Calculated properties

clean Ru(0001) surface versus an a-Al2O3 surface with 7.2 OH groups per nm², initial uptake of tricarbonyl(trimethylenemethane)ruthenium after the inhibitor 3-hexyne (100 Pa; a full layer wherever it stays), precursor at 10 Pa / transition-state theory on r2SCAN+rVV10 (no better than guessing on published processes) (remark: this method missed its lab check on sticking probabilities; first steps on ideal surfaces, not a film's selectivity; one patch of a glass that a learned potential made; the limits are for a further step that takes 1 s or no time; the slab has a lower form; this approach missed its lab check on selectivity; uptake on Ru(0001) is rough) / lower limit of log_10[R_uptake(Ru(0001))/R_uptake(Al2O3)] at 150 °C -13.4 / lower limit of log_10[R_uptake(Ru(0001))/R_uptake(Al2O3)] at 250 °C -10.8 / lower limit of log_10[R_uptake(Ru(0001))/R_uptake(Al2O3)] at 350 °C -8.9 / maximum log10 ratio of uptake rates, Ru(0001) over Al2O3, at 150 °C (upper bound) -11.1 / maximum log10 ratio of uptake rates, Ru(0001) over Al2O3, at 250 °C (upper bound) -8.8 / maximum log10 ratio of uptake rates, Ru(0001) over Al2O3, at 350 °C (upper bound) -5.9